Simulation summary

Compound; Space group; Case; Method; Energy ħω of the lower of the two B modes transverse to the diffusion path (frozen lattice) [meV]; Energy ħω of the higher of the two B modes transverse to the diffusion path (frozen lattice) [meV]
Ru2Al3; I4/mmm; B migration by the interstitial mechanism, at the highest saddle for diffusion in three dimensions, B next to 2 Ru and 2 Al; r2SCAN; 82; 112